Computed values

Q: What does hybrid DFT (HSE06) give for the (11-20) face of SrAuP (P63/mmc) (t_film = 4.3 Å)?
A: The calculated band gap is 1.33 eV.

Task: estimate the HSE03 result for the (100) face of Ta2AlO6 (P42/mnm) (t_film = 4.6 Å).
Answer: calculated band gap 0.00 eV

Task: estimate the hybrid DFT (HSE06) result for the (100) face of CuZn8 (I4/mmm) (t_film = 8.0 Å).
Answer: calculated band gap 0.00 eV

Q: What does HISS give for CsRbPdH4 (I-4m2)?
A: The calculated band gap is 4.19 eV.

Q: What does SOGGA give for Mg5RhCu (C2/m)?
A: The calculated band gap is 0.00 eV.

Task: estimate the HSE12 result for the (11-20) face of FrLuS2 (P63/mmc) (t_film = 9.9 Å).
Answer: calculated band gap 3.23 eV

Q: What does hybrid DFT (HSE06) give for the (11-20) surface of Nb4AuAlC2 (P-6m2) (7.8 Å film)?
A: The calculated band gap is 0.00 eV.

Task: estimate the DFT-PBEsol result for Cr2Co5Ni (I4/mmm) (remark: doubtful).
Answer: calculated band gap 0.00 eV

Task: estimate the mBEEF result for the (001) face of Hf2Au8Zn (Immm) (t_film = 12.7 Å).
Answer: calculated band gap 0.00 eV

Task: estimate the DFT (LDA) result for Co2Al3 (I4/mmm).
Answer: calculated band gap 0.00 eV

Q: What does HLE16 give for an ultrathin sheet of Pb4O2SBr2 (C2/m) (1L)?
A: The calculated band gap is 2.94 eV.

Task: estimate the hybrid DFT (HSE06) result for the (11-20) face of CaY2Te3 (P-3m1) (t_film = 10.9 Å).
Answer: calculated band gap 0.00 eV